DFT results

4H-SiC (P63mc), As on Si's site next to vanadium (V, which isn't a vacancy) on Si's site, 4H polytype, charge 0, spin 1, on the hexagonal site of Si and the quasi-cubic site of Si, about Cs symmetry, nucleus: Si with 4 C at 1.83 to 1.91 Å, 3.1 Å from the atom with the most spin, mean of 2 alike / DD-PBE0 on HSE06 geometries / ∫(ρ↑ − ρ↓) dV over the atom's Voronoi cell: 0.009 electrons
transition state of the gas-phase abstraction Cu(P(CH3)3)Cp + H → Cu(P(CH2)(CH3)2)Cp + H2, along the doublet reaction coordinate / ωB97X-D3(BJ) / r_C–H (breaking bond): 1.37 Å / order of the breaking carbon-hydrogen bond from Mayer analysis: 0.46 / interatomic distance of the nascent H-H bond: 0.95 Å / H-H Mayer bond order (forming bond): 0.52
short-circuited Pt(111)/Hf₀.₅Zr₀.₅O₂(111)/Pt(111) capacitor with the film in the ferroelectric Pca2_1 phase, 6 cation planes thick, ordered alloy, fcc Pt strained to fit the film, abrupt single-domain model, polarization counted from cubic fluorite, with 1/2 N added for each outermost cation at its top interface / LDA on r²SCAN+rVV10 geometries (remark: not checked against measurements; an electrode reconstructed; such voltages were far off in lab checks, mostly with the wrong sign) / (φn^top − φn^bottom)/e at zero displacement field: 0.09 V
ordered Hf₀.₅Zr₀.₅O₂ (Pc, monoclinic), defect pair of a fluorine dopant on an oxygen site and a fluorine dopant on an oxygen site, polar orthorhombic phase, Hf and Zr in alternate (001) planes, charge +1, spin 1/2, on the O site with 1 Hf and 2 Zr at a mean 2.11 Å and the O site with 2 Hf and 1 Zr at a mean 2.11 Å, about C1 symmetry, nucleus: Zr with 7 O at 2.03 to 2.30 Å, 3.47 Å from the atom with the most spin / PBEsol on HSE06 geometries (remark: not checked against measurements; this charge is never the stable one) / ⁹¹Zr nuclear quadrupole coupling constant (NQCC): 22.8 MHz
N2H4* → NH2NH* + H* on Ru(0001) already carrying 5.9 × 10¹⁴ Cl adatoms/cm², 1.02 nm² cell / optB88-vdW//rev-vdW-DF2 (remark: the same calculation in rev-vdW-DF2 missed its lab check on clean surfaces' barriers; any barrier to entering the layer is left out) / ETS − E(gas-phase reactant): -0.63 eV
Cl adatom on CsCl-type RuSi(110) with a mixed Ru/Si termination and a preadsorbed F coverage of 12.3 nm⁻², surface cell area 0.97 nm² / rev-vdW-DF2 (remark: the surface itself rearranges; the layer rearranges into a lower form than its reference; the layer has a lower arrangement that the search missed; may include a further rebuilding of the surface) / adsorbate net charge from Bader charge analysis: -0.45 e / work function change upon adsorption, ΔΦ: -0.05 eV / top harmonic vibrational frequency of the adsorbed species: 245 cm⁻¹
F adatom on Al(110) / r²SCAN+rVV10 in VASP (remark: this method missed its lab check on barriers) / Ed (hopping, easiest direction): 0.244 eV
reactant complex of the gas-phase protolysis Al(CH3CH(CH3)O)(CH3)(OH) + H2O → Al(CH3CH(CH3)O)(OH)2 + CH4, multiplicity: singlet / ωB97M-V//ωB97X-D3(BJ) (remark: not checked against measurements) / ΔH(298 K) relative to separated reactants: -73.2 kJ/mol